Simulation summary

When chlorine on the oxygen site in macedonite (PbTiO3) (site 1b, first coordination shell 1 × Ti, average site–Ti distance 1.76 Å) is calculated with DD-RSH-CAM, the nearest-neighbour Cl–Ti distance, charge state +1 is 2.40 Å, the Cl off-site displacement, q = +1 is 0.02 Å, the nearest-neighbour Cl–Ti distance, charge state 0 is 2.36 Å and the Cl off-site displacement, q = 0 is 0.03 Å.